DFT results

Formula & Space group & System & Functional & net spin moment [μB per atom] \\
\hline
CrOCl & - & sheet & r²SCAN & 1.00 \\
CsReF6 & R-3m & - & AM05+SOC & 0.23 \\